r2SCAN+rVV10 with HSE06 band edges predicts that the CaTe(100)/MgTe(101̄0) heterojunction has a VBO (CaTe relative to MgTe) of 0.380 eV and a CBO (CaTe relative to MgTe) of -0.709 eV.
r2SCAN+rVV10 with HSE06 band edges predicts that I4/mmm Dy2O2Te(101) on Pmn21 Cu2MgSiSe4(010) (remark: 4f levels left out) has a VBO (Dy₂O₂Te relative to Cu₂MgSiSe₄) of 1.14 eV and a CBO (Dy₂O₂Te relative to Cu₂MgSiSe₄) of 0.693 eV.
r2SCAN+rVV10 gives Hf₂S(0001) with an In(101) overlayer a W_sep of 2.83 J m-2, a minimum interfacial distance of 3.10 angstrom and a contact potential difference Φ(In) − Φ(Hf₂S) of -0.536 eV.
r2SCAN+rVV10 predicts that Cu₃VS₄(110) with a cubic ZnS(110) overlayer has a W_sep of 0.844 J m-2, a minimum interfacial distance of 2.18 angstrom and an interface dipole potential step ΔV of 0.394 eV.
r2SCAN+rVV10 with HSE06 band edges gives the CsF(100)/MgO(100) heterojunction a VBO (CsF relative to MgO) of -3.02 eV and a CBO (CsF relative to MgO) of -2.37 eV.
r2SCAN+rVV10 gives NaHoS₂(101̄4) with a cubic ZnS(110) overlayer a W_sep of 0.752 J m-2, a minimum interfacial distance of 2.44 angstrom and an interface dipole potential step ΔV of 1.39 eV.
r2SCAN+rVV10 with HSE06 band edges predicts that Pm-3m SrTiO3(110) on Cm ScAl3N4(010) [wurtzite (11-20)] has a VBO (SrTiO₃ relative to ScAl₃N₄) of -0.712 eV and a CBO (SrTiO₃ relative to ScAl₃N₄) of -2.42 eV.
r2SCAN+rVV10 gives NdN(100) with an Ag(100) overlayer (remark: this method failed a lab check: work of separation) a W_sep of 1.14 J m-2.
r2SCAN+rVV10 with HSE06 band edges gives Pnma CaTiO3(100) on Pm-3m SrTiO3(110), fit 3 a VBO (CaTiO₃ relative to SrTiO₃) of -0.525 eV and a CBO (CaTiO₃ relative to SrTiO₃) of 0.0661 eV.
PBEsol gives La₂NiGaSi₂ (space group Imm2) (compare: mixture) a V_PBEsol of 20.81 Å3/atom and a formation energy calculated with the PBEsol functional of -0.762 eV per atom.
r2SCAN+rVV10 predicts that Fm-3m Ag(100) on Pnma SrZnO2(101), fit 2 (remark: this method failed a lab check: work of separation) has a W_sep of 0.936 J m-2.
r2SCAN+rVV10 gives Bi₂In₄S₉(101) with an Ag(110) overlayer, fit 4 a minimum interfacial distance of 2.49 angstrom and an interface dipole potential step ΔV of 0.444 eV.